According to rev-vdW-DF2, F (elemental fluorine) [Fmmm] (pressurized to 6 GPa) has an electron band mass of 1.04 m0.
At the SOGGA level, HfCo2NiSi5 [P3m1] (uniaxially strained by +1.6% along [0001]) shows a DOS near EF (about ±0.2 eV) of 0.384 states/eV per atom, a strain energy of 1.642 meV/atom and a uniaxial stress σ (positive in tension) of 2.774 GPa.